HSE06 gives K2Ca2SbBi (space group P4mm) a B_0 of 18 GPa.
LDA predicts that Al1 Ta2 W1 (space group P4/mmm) has a B_0 of 218 GPa.
PET-MAD-S 1.6 (machine-learned potential) gives K1 P2 Pb2 Rb1 (space group P3m1) a B_0 of 27 GPa.
SevenNet-0 (machine-learned potential) gives MgTa2S4 (space group Imm2) a B_0 of 96 GPa.
BEEF-vdW gives TlAgSe (space group P4/nmm) a B_0 of 23 GPa.
HSE06+D3(BJ) predicts that Lu1 S4 Ta1 (space group P2/m) (in the ScTaS4 lattice) has a B_0 of 57 GPa.
PBEsol gives Ge2 Mn1 Se1 Te2 (space group I4/mmm) (remark: not the ground state) a B_0 of 57 GPa.
PET-OMAD-S (machine-learned potential) gives Li2 Pt3 Ti1 (space group Cmmm) a B_0 of 139 GPa.
HISS predicts that HfAgSi2 (space group P4/nmm) (on the lattice of HfCuSi2) has a B_0 of 198 GPa.
GFN1-xTB (tight binding) gives ordered Hf0.25Ti0.75S2 (space group C2/m) a B_0 of 56 GPa.
PBEsol gives Al1 Ca1 Ga1 Pt2 (space group P4/nmm) a B_0 of 120 GPa.
r2SCAN gives Ag1 Pd15 Sn4 (space group P4/mmm) a B_0 of 164 GPa.
SevenNet-l3i5 (machine-learned potential) predicts that Ir1 Nb1 O6 Pb2 (space group Fm-3m) has a B_0 of 200 GPa.
PBEsol gives Hf6CoTe2 (space group P-62m) a B_0 of 135 GPa.
r2SCAN gives Ge1 Pd8 (space group I4/mmm) a B_0 of 182 GPa.
PET-MAD-S 1.6 (machine-learned potential) gives Pt10PbGe (space group Pmmm) a B_0 of 192 GPa.
EAM (force field) gives Ni3 Pd1 (space group I4/mmm) a B_0 of 157 GPa.
PET-OMat-S (machine-learned potential) predicts that NiCu4Al5 (space group P3m1) has a B_0 of 111 GPa.
r2SCAN gives tantalum monoarsenide (space group Cmcm) a B_0 of 182 GPa.
PBEsol predicts that Co1 Ir1 Os4 Si2 (space group P-4m2) has a B_0 of 342 GPa.
r2SCAN predicts that Fe1 Pb4 (space group P4/mcc) (in the FeSn4 lattice) (remark: doubtful) has a B_0 of 101 GPa.
PET-OMat-S (machine-learned potential) predicts that V2Al (space group I4/mmm) (on the lattice of Nb2Al) has a B_0 of 43 GPa.
PET-OMat-S (machine-learned potential) gives Mg3 S1 Te3 Zn1 (space group R3m) a B_0 of 40 GPa.
MACE-MPA-0 (machine-learned potential) predicts that Mn1 Mo1 V1 W1 (space group P42/mmc) has a B_0 of 269 GPa.